Hf2TiSiO8 in I-4m2 by DFT (PBEsol) => average high-frequency dielectric constant 4.508
ZrHfTiGeO8 in No. 6 by revPBE => average electron effective mass 1.64 m_0
B20 PtAl in P213, (001) surface, 4.9 Å film by DFT (r2SCAN) => DOS within ~0.2 eV of EF 0.500 states/eV per atom
PbGeSi6C6Sn2 in No. 6 by DFT (LDA) => V/N 14.3 Å^3/atom
CaAgP in No. 189 by DFT (r2SCAN) (remark: doubtful: it includes the strain energy of another functional's geometry) => formation energy per atom -0.86 eV/atom
CuNi3 in Pm-3m by PET-OMat-S (machine-learned potential) => arithmetic mean of the Voigt and Reuss shear moduli 78.81 GPa, polycrystalline Young's modulus (Hill) 208.0 GPa, alloy formation energy referenced to the Fm-3m phases of nickel and copper 38.07 meV per atom, Hill-averaged Poisson ratio 0.320, speed of sound (longitudinal, polycrystalline) 5.727 km s⁻¹, polycrystalline transverse sound velocity 2.948 km s⁻¹
Al6P3As2Sb in No. 5, neutral phosphorus monovacancy (site 2 of 2), 36-site supercell, all Δμ = 0 relative to the elemental phases by revPBE+D3(BJ) (remark: doubtful: it includes the strain energy of another functional's geometry) => energy of formation 4.22 eV
ScInO3 in No. 148, (0001) slab, d_slab = 4.8 Å by SevenNet-l3i5 (machine-learned potential) => specific surface energy 1.09 J m⁻²